Computed values

HSE06 + transition-state theory with a kT/h prefactor run on O vacancy near the interface of the (001) face of monoclinic HfO₂ on amorphous SiO₂, 6.0 Å into the amorphous SiO2 from interface 1, total charge 0, reaction: Si-Si + NH3 → Si-NH2 + H-Si (remark: one path at one site in one model; not checked against measurements) finished: log10(k_f/s⁻¹) with zero-point energy correction at 125 °C = -10.2, log10(k_f/s⁻¹) with zero-point energy correction at 400 °C = -0.5, log10 k_r (s⁻¹, ZPE-corrected, T = 125 °C) = -13.9, log10 k_r (s⁻¹, ZPE-corrected, T = 400 °C) = -2.7
HISS + transition-state theory with a kT/h prefactor run on single O vacancy near where noncrystalline Al₂O₃ meets the (001) face of SnO, 2.7 Å into the SnO from interface 1, total charge 0, reaction: the O vacancy + H2 → 2 H on its cations (remark: one path at one site in one model; not checked against measurements) finished: log10(k_f/s⁻¹) with zero-point energy correction at 125 °C = -0.5, log10(k_f/s⁻¹) with zero-point energy correction at 400 °C = 5.2, log10 k_r (s⁻¹, ZPE-corrected, T = 125 °C) = 1.6, log10 k_r (s⁻¹, ZPE-corrected, T = 400 °C) = 6.5
HISS + transition-state theory with a kT/h prefactor run on an O vacancy near the interface of Al-doped HfO2/SiO2 on Si(001), 0.2 Å into the amorphous HfO2 from interface 3, the second interface of SiO2 with HfO2, total charge 0, reaction: the O vacancy + H2 → 2 H on its cations (remark: one path at one site in one model; not checked against measurements) finished: log10(k_f/s⁻¹) with zero-point energy correction at 125 °C = 8.6, log10(k_f/s⁻¹) with zero-point energy correction at 400 °C = 10.6, log10 k_r (s⁻¹, ZPE-corrected, T = 125 °C) = 7.6, log10 k_r (s⁻¹, ZPE-corrected, T = 400 °C) = 10.0
HISS + transition-state theory with a kT/h prefactor run on N dangling bond (backed by three Ga) near the interface of Al₂O₃ on GaN(0001), 1.0 Å into the GaN from interface 2, the N face, (000-1), of GaN against Al2O3, total charge 0, reaction: N-H + H′2 → N-H′ + HH′ (remark: one path at one site in one model; not checked against measurements) finished: log10(k_f/s⁻¹) with zero-point energy correction at 125 °C = -28.7, log10(k_f/s⁻¹) with zero-point energy correction at 400 °C = -11.4, log10 k_r (s⁻¹, ZPE-corrected, T = 125 °C) = -28.8, log10 k_r (s⁻¹, ZPE-corrected, T = 400 °C) = -11.5
HSE06+D3(BJ) + transition-state theory with a kT/h prefactor run on •O=Al2 center near the interface of a-Al₂O₃ with single-layer MoS₂, 1.7 Å into the amorphous Al2O3 from interface 1, total charge 0, reaction: O-H + H′2 → O-H′ + HH′ (remark: one path at one site in one model; an end point may not be fully relaxed; the path dips below its start; not checked against measurements) finished: log10(k_f/s⁻¹) with zero-point energy correction at 125 °C = 1.5, log10(k_f/s⁻¹) with zero-point energy correction at 400 °C = 6.4
r²SCAN+rVV10 + transition-state theory with a kT/h prefactor run on a regular Si-N bond near the interface of nitrided SiO2 on Si(001), 0.0 Å into the amorphous SiO2 from interface 2, total charge 0, reaction: Si-N + H2 → Si-H + H-N (remark: one path at one site in one model; not checked against measurements) finished: log10(k_f/s⁻¹) with zero-point energy correction at 125 °C = -8.6, log10(k_f/s⁻¹) with zero-point energy correction at 400 °C = 0.4, log10 k_r (s⁻¹, ZPE-corrected, T = 125 °C) = 0.8, log10 k_r (s⁻¹, ZPE-corrected, T = 400 °C) = 6.0
r²SCAN + transition-state theory with a kT/h prefactor run on SiO₂ on pseudomorphic Si₀.₇₅Ge₀.₂₅(110) with the in-plane lattice constant of Si, Si dangling bond (backed by three Si, a centre of the Pb family) near the interface, 0.7 Å into the Si0.75Ge0.25 from interface 2, total charge 0, reaction: Si-H + H2O → Si-OH + H2 (remark: one path at one site in one model; the bonds that change differ from those named; the reactants have a lower arrangement; not checked against measurements) finished: log10(k_f/s⁻¹) with zero-point energy correction at 125 °C = -1.8, log10(k_f/s⁻¹) with zero-point energy correction at 400 °C = 4.5
HSE06 + transition-state theory with a kT/h prefactor run on Ge dangling bond bonded to two Si atoms and one Ge atom near the interface between SiO₂ and fully relaxed Si₀.₂₅Ge₀.₇₅(001), 0.9 Å into the Si0.25Ge0.75 from interface 1, total charge 0, reaction: Ge-H → bare Ge + H on a nearby anion (remark: one path at one site in one model; this method missed its lab check) finished: log10(k_f/s⁻¹) with zero-point energy correction at 125 °C = -12.9, log10(k_f/s⁻¹) with zero-point energy correction at 400 °C = -2.1